Simulation summary

We ran first-order quasi-harmonic phonons in HSE06 (with r²SCAN's k-mesh correction) on L12 Ni3Ge (Pm-3m, cubic) and found that its vibrationally corrected HSE06 volume V at T = 300 K is 11.14 Å^3/atom and its proportion of the positive thermal expansion contribution cancelled by negative-Grüneisen phonons at 300 K in HSE06 is 0.00 %.